DFT results

r2SCAN+rVV10 with HSE06 band edges predicts that P63/mmc MnAs(10-10) on Fm-3m CaS(100) (remark: this method failed a lab check: a barrier's change between two metals on one substrate) has an n-type SBH of 2.11 eV and a p-type SBH of 1.28 eV.
r2SCAN+rVV10 predicts that Cr (110) deposited on CaWO₄ (001) (scheelite type) (remark: this method failed a lab check: a work of adhesion's change between two substrates) has a work of separation (WoS) of 1.54 J m-2, a min(W_sep, 2γ_metal) of 1.54 J m-2 and a contact angle of 121 deg.
r2SCAN+rVV10 predicts that Os (0001) deposited on NbN (110) (rock salt type) has a work of separation (WoS) of 4.48 J m-2, a min(W_sep, 2γ_metal) of 4.48 J m-2, a contact angle of 76.7 deg and an equilibrium interface separation deq of 2.13 angstrom.
r2SCAN+rVV10 predicts that Fm-3m NaBr(100) on Pn-3m Cu2O(110), fit 2 has a shortest interatomic distance across the interface of 2.33 angstrom and a potential step due to the interface dipole of -0.751 eV.
r2SCAN with HSE06 band edges predicts that Cu on amorphous Al2O3 (remark: a learned potential made the glass; doubtful) has a p-type SBH of 4.25 eV.
HSE06 with spin–orbit coupling gives In0.1875Ga0.8125Sb/In0.0625Al0.5Ga0.4375As0.3125Sb0.6875 on GaSb(001) a conduction band offset (In₀.₀₆₂₅Al₀.₅Ga₀.₄₃₇₅As₀.₃₁₂₅Sb₀.₆₈₇₅ relative to In₀.₁₈₇₅Ga₀.₈₁₂₅Sb) of 0.179 eV, a valence band offset (In₀.₁₈₇₅Ga₀.₈₁₂₅Sb relative to In₀.₀₆₂₅Al₀.₅Ga₀.₄₃₇₅As₀.₃₁₂₅Sb₀.₆₈₇₅) of 0.368 eV, a theoretical band gap of In₀.₁₈₇₅Ga₀.₈₁₂₅Sb of 0.425 eV and a theoretical band gap of In₀.₀₆₂₅Al₀.₅Ga₀.₄₃₇₅As₀.₃₁₂₅Sb₀.₆₈₇₅ of 0.972 eV.
HSE06 with spin–orbit coupling gives GaAs0.875P0.125/AlP on GaAs(001) a conduction band offset (AlP relative to GaAs₀.₈₇₅P₀.₁₂₅) of -0.399 eV, a valence band offset (GaAs₀.₈₇₅P₀.₁₂₅ relative to AlP) of 0.884 eV, a theoretical band gap of GaAs₀.₈₇₅P₀.₁₂₅ of 1.40 eV and a theoretical band gap of AlP of 1.89 eV.
r2SCAN+rVV10 predicts that Fm-3m RbCl(110) on Pbam Ca2SnO4(101) has a work of interfacial separation of 0.647 J m-2, a shortest interatomic distance across the interface of 2.67 angstrom and a potential step due to the interface dipole of -0.109 eV.
r2SCAN predicts that V2SiO4 (Fd-3m) has a modulus of elasticity in shear of 105 GPa and a tensile modulus of 270 GPa.
HSE06 with spin–orbit coupling predicts that the interface of In₀.₅₆₂₅Al₀.₃₁₂₅Ga₀.₁₂₅As with GaAsSb (93.75% Sb), strained to InP (001) has a conduction band offset (GaAs₀.₀₆₂₅Sb₀.₉₃₇₅ relative to In₀.₅₆₂₅Al₀.₃₁₂₅Ga₀.₁₂₅As) of 0.567 eV, a valence band offset (In₀.₅₆₂₅Al₀.₃₁₂₅Ga₀.₁₂₅As relative to GaAs₀.₀₆₂₅Sb₀.₉₃₇₅) of -0.948 eV, a theoretical band gap of In₀.₅₆₂₅Al₀.₃₁₂₅Ga₀.₁₂₅As of 1.07 eV and a theoretical band gap of GaAs₀.₀₆₂₅Sb₀.₉₃₇₅ of 0.688 eV.
r2SCAN+rVV10 predicts that LiO (0001) deposited on SrCaSn (100) has a work of interfacial separation of 3.47 J m-2, a shortest interatomic distance across the interface of 2.12 angstrom and a potential step due to the interface dipole of -0.902 eV.
r2SCAN+rVV10 with HSE06 band edges gives the CaMnO₃ (010)/Gd₂Ti₂O₇ (100) heterojunction (remark: 4f levels left out) a valence band offset (CaMnO₃ relative to Gd₂Ti₂O₇) of 0.849 eV and a conduction band offset (CaMnO₃ relative to Gd₂Ti₂O₇) of -1.73 eV.